Sb in place of Si at the coincident-lattice interface between the Si-terminated (111) face of NiSi2 and the O-terminated (0001) face of α-quartz SiO2, Si replaced by a solute atom 2.2 Å from the interface, coverage one solute per 0.88 nm², 7 and 4 surface cells matched, relative rotation 19.1°, SiO2 strained 2.4% and 2.4% by r²SCAN (remark: not checked against measurements; an idealized interface, with no sites tried inside the SiO2; the partner has distorted) -> E_seg vs. substitutional solute in bulk NiSi2 (E_seg < 0: segregation favored) -1.63 eV
As substituting for Si at the metastable form of the coincidence interface of Si-terminated NiSi2(111) with N-terminated TiN(111), substitution at the most open Si site, coverage one solute per 0.88 nm², 7 and 12 surface cells matched, relative rotation 10.9°, TiN strained -2.8% and -2.8% by r²SCAN (remark: not checked against measurements; an idealized interface, with no sites tried inside the TiN; the clean interface may be only metastable) -> E_seg vs. substitutional solute in bulk NiSi2 (E_seg < 0: segregation favored) -0.44 eV
Ru_Si substitutional defect at the Σ5 (310)[001] symmetric tilt GB in NiSi2 (fluorite), one solute per 0.92 nm² of boundary area by GGA-PBEsol (remark: not checked against measurements) -> ΔE_seg for the lowest-energy segregation site, bulk NiSi2 substitutional reference (negative = attractive) -0.29 eV